Simulation summary

Within PBEsol, SrRh4Ge6 (strontium rhodium germanide) in P-6m2, #187 is found to have a net spin moment of 0.00 μ_B/atom.

Within PBE, Mn2PtAu intermetallic in P4/mmm, #123 is found to have an E_f of -0.22 eV/atom.